Q: What does HSE give for InSnTe in R3̄m?
A: The theoretical band gap is 0.35 eV.

Task: estimate the HSE result for scheelite-type calcium selenate.
Answer: theoretical band gap 5.78 eV